Calculated properties

| Formula | Symmetry | System | Functional | Remark | Mean magnitude of the group velocity on the Fermi surface [10⁵ m/s] |
|---|---|---|---|---|---|
| B2 CoAl | Pm-3m | - | rSCAN | - | 3.134 |
| beta-tungsten monocarbide | - | at the lattice parameters of TaC | BLYP | doubtful | 6.288 |
| palladium monotelluride | F-43m | - | DFT-PBEsol | doubtful | 7.528 |
| InBi2 | P6/mmm | [1-100] axis strained uniaxially by +0.8% | DFT (LDA) | doubtful | 10.20 |